Computed values

| Crystal | Space group | Method | Enthalpy of formation [eV per atom] |
|---|---|---|---|
| BeGa2Te2 | P3m1, #156 | r²SCAN+rVV10 | -0.1 |
| Ge2WO5 | P21/c, #14 | r2SCAN | -1.7 |
| Zr4VMn6Si | P-3m1, #164 | r2SCAN | -0.3 |
| Sr2Cu2Tc2O7 | P1, #1 | r²SCAN+U | -2.0 |
| Ca2CuFeO3S | P4/nmm, #129 | r2SCAN | -2.1 |
| W3Pb | P4/nmm, #129 | r2SCAN | 0.1 |
| TaMnSi2 | Pnma | r2SCAN | -0.5 |
| Ag2HfO3 | R3c, #161 | r2SCAN | -1.9 |
| CrRuO4 | I41md, #109 | r²SCAN+U | -1.7 |
| MgSc3GeN5 | P1, #1 | r2SCAN | -1.5 |
| IrPtSnSiSb | P1, #1 | r²SCAN+rVV10 | -0.5 |
| Pt2O2(SeO3) | Ibam, #72 | r²SCAN+rVV10 | -0.6 |